Simulation summary

formula & symmetry & system & functional & remark & result \\
\hline
(110)-oriented WRu₃CoSi₅ surface & P4mm & 6.2 Å thick & HSE06 hybrid DFT & doubtful: the k-mesh, or the interpolation on it, may be too coarse & work function 4.88 eV \\
La4Zn2In & R-3m & - & HSE06 hybrid DFT & - & DOS within ~0.4 eV of E_F 0.841 states/eV per atom \\
(100)-oriented MoAl surface & P4/nmm & 4.8 Å thick & SOGGA & - & theoretical E_gap 0.00 eV \\
(100)-oriented Pu₂Ni₂Sn surface & P4/mbm & 10.5 Å thick & DFT-LDA & not the ground state & net magnetization 2.06 Bohr magnetons per atom \\
(112̄0)-oriented GaAl₃PSb₃ surface & R3m & 6.4 Å thick & HSE03+SOC & - & theoretical direct band gap 0.573 eV \\
Sc3InS & Pm-3m & neutral In-on-S antisite, 40-atom cell & HSE06 hybrid DFT & - & DOS within ~0.4 eV of E_F 0.405 states/eV per atom \\
CoNi₃Al₂ & P4mm & gallium substitutional on aluminum (next to 4 Co and 4 Ni), substitution level 1/8 & DFT-LDA & doubtful & total magnetic moment per cell 0.000 Bohr magnetons \\
(110)-oriented Ni₃ZnAl₂ surface & P4/mmm & 4.1 Å thick & DFT-LDA & - & theoretical E_gap 0.00 eV \\
NaAg3S2 & Fd-3m & neutral Ag vacancy, 24-atom cell, from the pure elements & rev-vdW-DF2 & doubtful: it includes the strain energy of another functional's geometry & defect formation enthalpy ΔH_f 0.72 eV \\
FePt₂Ni₆ & C2/m & - & PBEsol+DMFT & - & max. long-lived d moment (PM state) 2.636 Bohr magnetons; maximum equal-time d-shell moment 2.832 Bohr magnetons \\
Bi4Si3O12 & I-43d & Re substituting for Bi, 1 in 8 & r2SCAN meta-GGA & - & total magnetic moment per cell 2 Bohr magnetons \\
SrIr₂In₂ & Fmmm & - & v2-sregTM & - & spectral reflectance at 589 nm 55.34 %; refractive index n (λ = 589 nm) 2.792; 589 nm extinction coefficient 3.260; refractive index n (λ = 193 nm) 1.637; 193 nm extinction coefficient 1.747 \\
Ta2Mo3S10 & Cm & sheet, 1 layer & r2SCAN+SOC & - & DOS within ~0.2 eV of E_F 0.302 states/eV per atom \\
In₂Al₃P₂As₃ & Cm & neutral aluminum-on-phosphorus antisite defect (next to 4 Al), supercell of 30 atoms & DD-RSH-CAM & doubtful & theoretical largest spacing between adjacent energy levels near the Fermi level 0.302 eV; total magnetic moment per cell 2 Bohr magnetons \\
PtCdAg₃ & Cm & - & r2SCAN meta-GGA & - & mass density 12.17 g/cc; nearest-neighbor distance averaged over all atoms 2.846 Å; lattice constant a 9.001 Å; unit-cell edge length b 4.150 Å; c 6.379 Å; β angle of the conventional unit cell 133.7 degrees \\
(010)-oriented BaAgBiTe₃ surface & P2₁/m & 9.0 Å thick & r2SCAN meta-GGA & - & electron affinity χ 3.51 eV \\